First-principles data

crystal, symmetry, theory, ρ(300 K) [μΩ-cm]
scandium digermanide, "Cmcm, orthorhombic", r2SCAN, 19